DFT results

We ran PBEsol on Ag1 Au1 Zn2 Zr2 (No. 187) and found that its energy of formation is -0.37 eV/atom.
We ran LDA on Ag1 Co4 Nb1 (No. 216) and found that its net moment is 0.47 μB/atom.